Calculated properties

- TaFeAs (Pnma, orthorhombic): DFT-r2SCAN DOS near E_F (about ±0.4 eV) 0.463 states/eV per atom
- BaMgPtGe2 (I-4m2), (100) surface, 6.6 Å film: r²SCAN+SOC work function φ 3.37 eV
- Li₁₄P₂N₆O₃ (P3̄, trigonal), neutral vacancy on the N sublattice, 25 atoms per supercell, pure elements as reference: PBEsol+D3(BJ) (remark: doubtful: it includes the strain energy of another functional's geometry) defect formation enthalpy ΔH_f 4.40 eV
- Cs₃AuGe₄(100) (Pmmn, orthorhombic), thickness t = 17.8 Å: r²SCAN+D3(BJ) conduction band minimum below the vacuum level 1.85 eV
- Zr₃Co₂PtAl₃(101̄0) (P6̄2m, hexagonal), thickness t = 6.0 Å: HSE03 DOS near E_F (about ±0.2 eV) 0.885 states/eV per atom
- RbHS (rubidium bisulfide) (R3m, rhombohedral), (112̄0) face, thickness t = 7.7 Å: optB86b-vdW conduction band minimum below the vacuum level 2.05 eV
- HfMnO₄ (P2/c, monoclinic): CHGNet 0.3.0 (machine-learned potential) (remark: not the ground state) volume per atom 11.0 Å^3/atom
- Ni₂Ga₂Al, thin film exposing the (112̄0) face, film thickness ~8 Å, plane indexed on the ordered lattice: DFT-r2SCAN DOS near E_F (about ±0.2 eV) 0.397 states/eV per atom
- MgZn2S2Te (Imm2), (010) surface, 10.2 Å film: HSE12 conduction band minimum below the vacuum level 3.31 eV
- KNa₂PO₃S (Cm, monoclinic), substitutional Sb impurity at the S site, substitution level 1/4: WC (remark: doubtful: it includes the strain energy of another functional's geometry) ΔE_sub 3.73 eV
- MgCdZnTe₃, thin film exposing the (010) face, film thickness ~9 Å, plane indexed on the ordered lattice, Se replacing the outermost Te atoms: DFT-HSE06 theoretical E_g^dir 2.496 eV
- SbPS3 (Pmn21): r²SCAN+D3(BJ) volume per atom 23.0 Å^3/atom
- HfSn₂S₂Se₄ (C2/m, monoclinic), 2D sheet, 2 monolayers: DFT-r2SCAN conduction band minimum below the vacuum level 5.52 eV
- Cr3Si-type Nb₃Rh, substitutional Cd impurity at the Rh site, with 12.5% cadmium: DFT-r2SCAN DOS near E_F (about ±0.4 eV) 0.877 states/eV per atom
- AuAg5 (P-62m), (10-10) surface, 17.1 Å film: DFT-r2SCAN (remark: doubtful) DOS near E_F (about ±0.2 eV) 0.245 states/eV per atom
- Cu₃Sn (P6₃/mmc, hexagonal), substitutional Mo impurity at the Sn site, substitution level 1/6: rMS-RPBEl DOS near E_F (about ±0.4 eV) 0.389 states/eV per atom
- Fe (elemental iron) (P6/mmm, hexagonal), (112̄0) face, thickness t = 9.5 Å: DFT-r2SCAN DOS near E_F (about ±0.2 eV) 0.860 states/eV per atom, spin polarization near the Fermi level -66.91 %, largest on-site spin moment 2.980 μB
- Ag₅Bi₂O₆ (P3̄1m, trigonal): DFT-r2SCAN unit-cell edge length a 6.084 Å, lattice parameter c 6.437 Å
- Mo2V2S5Se3 (Pm), Nb substituting for V (next to 1 S and 5 Se), 1 in 4: SG4 DOS near E_F (about ±0.4 eV) 0.537 states/eV per atom
- Sr₃Bi₂Se₆ (R3̄m, rhombohedral), neutral vacancy on the Se sublattice (next to 3 Bi and 3 Sr), 33 atoms per supercell, pure elements as reference: PET-OMat-S+D3(BJ) (machine-learned potential) defect formation enthalpy ΔH_f 2.94 eV
- InGeI₃(110) (Cmcm, orthorhombic), thickness t = 16.5 Å: DFT-HSE06 (remark: doubtful: the cells may differ in a second way, such as a distortion that only some of them made, so their differences needn't come from the stated change) theoretical E_g^dir 2.484 eV
- Co₃Zn(112̄0) (P6̄m2, hexagonal), thickness t = 7.5 Å: DFT-HSE06 (remark: doubtful: it includes the strain energy of another functional's geometry) surface formation energy 1.34 J/m²
- Ru₅Co₃Ge₂Si₆ (P4mm, tetragonal): DFT-r2SCAN DOS near E_F (about ±0.4 eV) 0.227 states/eV per atom, spin polarization near the Fermi level 1.19 %, largest on-site spin moment 1.100 μB
- Rb₂Ni₃S₄ (Fmmm, orthorhombic): HISS theoretical energy gap 2.79 eV